{"compound": "Cs4LaAc3S8", "space_group": "R-3m, #166", "method": "r2SCAN+rVV10", "electron density of states mass [m_e]": 1.2, "effective density of conduction states at 300 K [per cm³]": 3.2e+19, "distance to the next conduction band [eV]": 0.00, "hole mass [m_e]": 2.0, "hole density of states mass [m_e]": 6.6, "effective density of valence states at 300 K [per cm³]": 4.3e+20}
{"compound": "K3Sn2Br7", "space_group": "I4/mmm", "method": "r2SCAN+rVV10", "electron density of states mass [m_e]": 0.83, "effective density of conduction states at 300 K [per cm³]": 1.9e+19, "distance to the next conduction band [eV]": 0.00, "hole mass [m_e]": 0.14, "hole density of states mass [m_e]": 0.43, "effective density of valence states at 300 K [per cm³]": 7e+18}
{"compound": "C14H20Br3IN2", "space_group": "C2/c, #15", "method": "r2SCAN+rVV10", "electron density of states mass [m_e]": 17, "effective density of conduction states at 300 K [per cm³]": 1.7e+21, "distance to the next conduction band [eV]": 0.00, "hole mass [m_e]": 28, "hole density of states mass [m_e]": 12, "effective density of valence states at 300 K [per cm³]": 1.1e+21}
{"compound": "Ba2WMoO8", "space_group": "I-4, #82", "method": "r²SCAN", "electron density of states mass [m_e]": 5.7, "effective density of conduction states at 300 K [per cm³]": 3.4e+20, "distance to the next conduction band [eV]": 0.00, "hole mass [m_e]": 4.5, "hole density of states mass [m_e]": 9.3, "effective density of valence states at 300 K [per cm³]": 7.1e+20}
{"compound": "MnThI6", "space_group": "P-31m, #162", "method": "r2SCAN+U+rVV10", "electron density of states mass [m_e]": 4.4, "effective density of conduction states at 300 K [per cm³]": 2.3e+20, "distance to the next conduction band of its spin [eV]": 0.53, "hole mass [m_e]": 1.6, "hole density of states mass [m_e]": 2.3, "effective density of valence states at 300 K [per cm³]": 8.5e+19}
{"compound": "ZnMn2F6", "space_group": "Pnnm, #58", "method": "r2SCAN+U", "electron density of states mass [m_e]": 0.53, "effective density of conduction states at 300 K [per cm³]": 9.7e+18, "distance to the next conduction band of its spin [eV]": 1.85, "hole mass [m_e]": 17, "hole density of states mass [m_e]": 13, "effective density of valence states at 300 K [per cm³]": 1.2e+21}
{"compound": "Ba2AuO2Br", "space_group": "R-3m", "method": "r2SCAN+rVV10", "electron density of states mass [m_e]": 1.9, "effective density of conduction states at 300 K [per cm³]": 6.4e+19, "distance to the next conduction band [eV]": 1.65, "hole mass [m_e]": 7.7, "hole density of states mass [m_e]": 19, "effective density of valence states at 300 K [per cm³]": 2.2e+21}
{"compound": "PbCrNbO6", "space_group": "P-31c, #163", "method": "r2SCAN+U", "electron density of states mass [m_e]": 2.5, "effective density of conduction states at 300 K [per cm³]": 1e+20, "distance to the next conduction band of its spin [eV]": 0.07, "hole mass [m_e]": 10, "hole density of states mass [m_e]": 15, "effective density of valence states at 300 K [per cm³]": 1.4e+21}
{"compound": "KNa2TiCl6", "space_group": "P1, #1", "method": "r2SCAN+U+rVV10", "electron density of states mass [m_e]": 9.8, "effective density of conduction states at 300 K [per cm³]": 7.7e+20, "distance to the next conduction band of its spin [eV]": 0.02, "distance to the conduction bottom of the other spin [eV]": 0.64, "hole mass [m_e]": 14, "hole density of states mass [m_e]": 6.7}
{"compound": "CsCaPmBr6", "space_group": "P-31c", "method": "r2SCAN+rVV10", "electron density of states mass [m_e]": 13, "effective density of conduction states at 300 K [per cm³]": 1.2e+21, "distance to the next conduction band [eV]": 0.00, "hole mass [m_e]": 4.7, "hole density of states mass [m_e]": 11, "effective density of valence states at 300 K [per cm³]": 9.2e+20}
{"compound": "KScPuBr6", "space_group": "P-31c", "method": "r2SCAN+rVV10", "electron density of states mass [m_e]": 4.6, "effective density of conduction states at 300 K [per cm³]": 2.5e+20, "distance to the next conduction band of its spin [eV]": 0.00, "distance to the conduction bottom of the other spin [eV]": 0.32, "hole mass [m_e]": 27, "hole density of states mass [m_e]": 15}
{"compound": "Bi2ClF5", "space_group": "Immm, #71", "method": "r²SCAN", "electron density of states mass [m_e]": 0.72, "effective density of conduction states at 300 K [per cm³]": 1.5e+19, "distance to the next conduction band [eV]": 1.17, "hole mass [m_e]": 0.96, "hole density of states mass [m_e]": 1.8, "effective density of valence states at 300 K [per cm³]": 6e+19}
{"compound": "Fe2O(PO4)", "space_group": "C2/c", "method": "r2SCAN+U", "electron density of states mass [m_e]": 2.5, "effective density of conduction states at 300 K [per cm³]": 9.8e+19, "distance to the next conduction band of its spin [eV]": 0.91, "hole mass [m_e]": 1.5, "hole density of states mass [m_e]": 4.3, "effective density of valence states at 300 K [per cm³]": 2.2e+20}
{"compound": "Na2TiPoO6", "space_group": "R3, #146", "method": "r²SCAN", "electron density of states mass [m_e]": 1.1, "effective density of conduction states at 300 K [per cm³]": 2.8e+19, "distance to the next conduction band [eV]": 2.62, "hole mass [m_e]": 7.9, "hole density of states mass [m_e]": 19, "effective density of valence states at 300 K [per cm³]": 2.1e+21}
{"compound": "Sr2Ni(BO3)2", "space_group": "C2/m, #12", "method": "r2SCAN+U", "electron density of states mass [m_e]": 11, "effective density of conduction states at 300 K [per cm³]": 9e+20, "distance to the next conduction band of its spin [eV]": 0.14, "hole mass [m_e]": 2.7, "hole density of states mass [m_e]": 5.4, "effective density of valence states at 300 K [per cm³]": 3.2e+20}
{"compound": "CsVOBr4", "space_group": "C2, #5", "method": "r2SCAN+rVV10", "electron density of states mass [m_e]": 7.9, "effective density of conduction states at 300 K [per cm³]": 5.6e+20, "distance to the next conduction band [eV]": 1.38, "hole mass [m_e]": 2.7, "hole density of states mass [m_e]": 5.6, "effective density of valence states at 300 K [per cm³]": 3.4e+20}
{"compound": "Al2GeTe4", "space_group": "I-4", "method": "r2SCAN+rVV10", "electron density of states mass [m_e]": 1.0, "effective density of conduction states at 300 K [per cm³]": 2.6e+19, "distance to the next conduction band [eV]": 0.45, "hole mass [m_e]": 0.50, "hole density of states mass [m_e]": 1.6, "effective density of valence states at 300 K [per cm³]": 5.2e+19}
{"compound": "Ni2ScGeO6", "space_group": "P1, #1", "method": "r2SCAN+U", "electron density of states mass [m_e]": 7.0, "effective density of conduction states at 300 K [per cm³]": 4.6e+20, "distance to the next conduction band of its spin [eV]": 1.74, "hole mass [m_e]": 8.4, "hole density of states mass [m_e]": 7.9, "effective density of valence states at 300 K [per cm³]": 5.6e+20}
{"compound": "MgSnGe2O6", "space_group": "C2/c, #15", "method": "r²SCAN", "electron density of states mass [m_e]": 1.8, "effective density of conduction states at 300 K [per cm³]": 5.9e+19, "distance to the next conduction band [eV]": 0.82, "hole mass [m_e]": 2.5, "hole density of states mass [m_e]": 3.2, "effective density of valence states at 300 K [per cm³]": 1.4e+20}
{"compound": "C4H14N2O11S2U", "space_group": "C2/c", "method": "r2SCAN+rVV10", "electron density of states mass [m_e]": 42, "effective density of conduction states at 300 K [per cm³]": 6.8e+21, "distance to the next conduction band [eV]": 0.00, "hole mass [m_e]": 13, "hole density of states mass [m_e]": 11, "effective density of valence states at 300 K [per cm³]": 8.9e+20}
{"compound": "Na3InCr2Se6", "space_group": "C2/m, #12", "method": "r²SCAN", "electron density of states mass [m_e]": 2.3, "effective density of conduction states at 300 K [per cm³]": 8.6e+19, "distance to the next conduction band of its spin [eV]": 0.06, "distance to the conduction bottom of the other spin [eV]": 0.24, "hole mass [m_e]": 1.5, "hole density of states mass [m_e]": 1.9}
{"compound": "Li4BiSc3S8", "space_group": "R-3m, #166", "method": "r²SCAN", "electron density of states mass [m_e]": 1.4, "effective density of conduction states at 300 K [per cm³]": 4.2e+19, "distance to the next conduction band [eV]": 0.00, "hole mass [m_e]": 0.84, "hole density of states mass [m_e]": 3.0, "effective density of valence states at 300 K [per cm³]": 1.3e+20}
{"compound": "C9H18Cl2N6OS", "space_group": "P-1, #2", "method": "r2SCAN+rVV10", "electron density of states mass [m_e]": 5.8, "effective density of conduction states at 300 K [per cm³]": 3.5e+20, "distance to the next conduction band [eV]": 0.08, "hole mass [m_e]": 4.2, "hole density of states mass [m_e]": 10, "effective density of valence states at 300 K [per cm³]": 8.4e+20}
{"compound": "RbNp2SbS8", "space_group": "Cm, #8", "method": "r2SCAN+rVV10", "electron density of states mass [m_e]": 6.7, "effective density of conduction states at 300 K [per cm³]": 4.4e+20, "distance to the next conduction band of its spin [eV]": 0.11, "distance to the conduction bottom of the other spin [eV]": 1.00, "hole mass [m_e]": 0.96, "hole density of states mass [m_e]": 1.0}
{"compound": "CsScS2", "space_group": "R-3m, #166", "method": "r2SCAN+rVV10", "electron density of states mass [m_e]": 1.4, "effective density of conduction states at 300 K [per cm³]": 3.9e+19, "distance to the next conduction band [eV]": 1.65, "hole mass [m_e]": 0.81, "hole density of states mass [m_e]": 1.8, "effective density of valence states at 300 K [per cm³]": 5.8e+19}
{"compound": "Dion–Jacobson layered perovskite KCa2Nb3O10", "space_group": "P21/m, #11", "method": "r²SCAN", "electron density of states mass [m_e]": 1.1, "effective density of conduction states at 300 K [per cm³]": 2.8e+19, "distance to the next conduction band [eV]": 0.17, "hole mass [m_e]": 3.8, "hole density of states mass [m_e]": 5.2, "effective density of valence states at 300 K [per cm³]": 2.9e+20}
{"compound": "Na3Dy2(BO3)3", "space_group": "Amm2, #38", "method": "r²SCAN", "electron density of states mass [m_e]": 0.54, "effective density of conduction states at 300 K [per cm³]": 9.9e+18, "distance to the next conduction band [eV]": 1.75, "hole mass [m_e]": 2.7, "hole density of states mass [m_e]": 2.9, "effective density of valence states at 300 K [per cm³]": 1.2e+20}
{"compound": "C7H6K3N3O4PbS3", "space_group": "P21/m, #11", "method": "r2SCAN+rVV10", "electron density of states mass [m_e]": 2.9, "effective density of conduction states at 300 K [per cm³]": 1.2e+20, "distance to the next conduction band [eV]": 0.00, "hole mass [m_e]": 4.5, "hole density of states mass [m_e]": 6.4, "effective density of valence states at 300 K [per cm³]": 4e+20}
{"compound": "BaMn2V2O8", "space_group": "I41/acd, #142", "method": "r2SCAN+U", "electron density of states mass [m_e]": 14, "effective density of conduction states at 300 K [per cm³]": 1.3e+21, "distance to the next conduction band of its spin [eV]": 0.00, "hole mass [m_e]": 11, "hole density of states mass [m_e]": 9.4, "effective density of valence states at 300 K [per cm³]": 7.3e+20}
{"compound": "Sr5P3F", "space_group": "P63/mcm, #193", "method": "r2SCAN+rVV10", "electron density of states mass [m_e]": 1.8, "effective density of conduction states at 300 K [per cm³]": 6.1e+19, "distance to the next conduction band [eV]": 0.00, "hole mass [m_e]": 0.25, "hole density of states mass [m_e]": 0.27, "effective density of valence states at 300 K [per cm³]": 3.6e+18}
{"compound": "CsAsCl4", "space_group": "P21, #4", "method": "r2SCAN+rVV10", "electron density of states mass [m_e]": 6.9, "effective density of conduction states at 300 K [per cm³]": 4.5e+20, "distance to the next conduction band [eV]": 0.00, "hole mass [m_e]": 3.6, "hole density of states mass [m_e]": 8.9, "effective density of valence states at 300 K [per cm³]": 6.6e+20}
{"compound": "TlCu(CO3)(OH)", "space_group": "P63/m", "method": "r2SCAN+rVV10", "electron density of states mass [m_e]": 14, "effective density of conduction states at 300 K [per cm³]": 1.3e+21, "distance to the next conduction band of its spin [eV]": 0.00, "distance to the conduction bottom of the other spin [eV]": 1.33, "hole mass [m_e]": 4.2, "hole density of states mass [m_e]": 4.2}